| Formula | System | Theory | Remark | Result |
|---|---|---|---|---|
| amorphous Ga<sub>2</sub>O<sub>3</sub> (a-Ga<sub>2</sub>O<sub>3</sub>) | O atom (bonded to 2 Ga; 3.05 Å from the defect) at an O vacancy holding one H (charge -1; as H on metal; the missing O was bonded to 3 Ga; nearest metals Ga at 1.6 Å, Ga at 1.9 Å, Ga at 2.1 Å, Ga at 3.2 Å and Ga at 3.4 Å) | LAK on r2SCAN geometries | such values missed their lab check; a learned potential made the glass; metals trap two of the electrons | NQCC C_Q for ¹⁷O -5.82 MHz |
| a-In–Ga–Zn–O with cation ratio In:Ga:Zn = 4:2:3 | O atom (bonded to 1 In, 1 Ga and 2 Zn; 3.71 Å from the defect) at interstitial H (charge +1; as a hydroxyl; nearest metals In at 2.6 Å, In at 2.7 Å, In at 2.8 Å, In at 2.9 Å and Ga at 3.1 Å) | DFT (r2SCAN) | such values missed their lab check; a learned potential made the glass | NQCC C_Q for ¹⁷O -2.44 MHz; quadrupole asymmetry parameter η 0.27 |
| amorphous In-Ga-Zn oxide (In:Ga:Zn = 3:2:1) | O atom (bonded to 2 Ga and 2 Zn; to 2 Ga and 1 Zn without the defect; 3.69 Å from the defect) at an O vacancy (charge +2; the missing O was bonded to 1 In and 2 Ga; nearest metals In at 2.3 Å, Ga at 2.3 Å, Ga at 2.4 Å, In at 2.9 Å and In at 3.4 Å) | DFT (r2SCAN) | such values missed their lab check; a learned potential made the glass; includes a lasting rearrangement of the glass | NQCC C_Q for ¹⁷O 2.81 MHz; quadrupole asymmetry parameter η 0.37 |
| Ga-Zn-O in the amorphous phase (Ga:Zn at. ratio 1:1) | O atom (of a hydroxyl; neighbours Zn at 1.89 Å (which has 4 O), Zn at 1.98 Å (4 O); H at 0.970 Å; 0.97 Å from the defect) at interstitial H (charge -1; as a hydroxyl; nearest metals Zn at 2.4 Å, Zn at 2.4 Å, Zn at 2.6 Å, Zn at 2.7 Å and Zn at 3.2 Å) | LAK on r2SCAN geometries | such values missed their lab check; a learned potential made the glass; metals trap two of the electrons; includes a lasting rearrangement of the glass; the sign means little, as η is near 1 | NQCC C_Q for ¹⁷O -6.48 MHz; quadrupole asymmetry parameter η 0.89 |
| amorphous In-Ga oxide (In:Ga = 2:1) | O atom (bonded to 3 In and 1 Ga; 2.50 Å from the defect) at an O vacancy holding two H (charge 0; as two H on metals; the missing O was bonded to 4 In; nearest metals In at 2.2 Å, In at 2.2 Å, In at 2.3 Å, In at 2.4 Å and Ga at 3.7 Å) | HSE06 on r2SCAN geometries | such values missed their lab check; a learned potential made the glass | NQCC C_Q for ¹⁷O -2.45 MHz |
| a-In–Ga–Zn–O with cation ratio In:Ga:Zn = 1:3:2 | O atom (bonded to 1 In and 2 Ga; 2.94 Å from the defect) (the lower in coupling of 2 such) at interstitial H (charge -1; as H on metal; nearest metals Ga at 1.8 Å, In at 1.9 Å, Ga at 3.1 Å, Ga at 3.3 Å and Ga at 3.3 Å) | DFT (r2SCAN) | such values missed their lab check; a learned potential made the glass; usually not the lowest form at this charge; includes a lasting rearrangement of the glass | NQCC C_Q for ¹⁷O 5.23 MHz; quadrupole asymmetry parameter η 0.54 |
| a-In–Ga–Zn–O with cation ratio In:Ga:Zn = 1:4:1 | O atom (bonded to 2 Ga and 1 Zn; 2.60 Å from the defect) at an O vacancy holding one H (charge -1; as H on metal; the missing O was bonded to 1 In and 2 Ga; nearest metals Ga at 1.8 Å, Ga at 2.0 Å, In at 2.5 Å, Zn at 3.3 Å and Ga at 3.4 Å) | HSE06 on r2SCAN geometries | such values missed their lab check; a learned potential made the glass; it may ionize in a larger cell; metals trap two of the electrons, and in HSE06 such forms are almost never as stable as charge +1 | NQCC C_Q for ¹⁷O 5.55 MHz |
| a-In–Ga–Zn–O with cation ratio In:Ga:Zn = 1:3:6 | O atom (bonded to 2 Ga and 1 Zn at 1.83 to 2.36 Å), sample 5, generated by quenching, no defect introduced | DFT (r2SCAN) | such values missed their lab check; a learned potential made the glass | NQCC C_Q for ¹⁷O 6.25 MHz; quadrupole asymmetry parameter η 0.50 |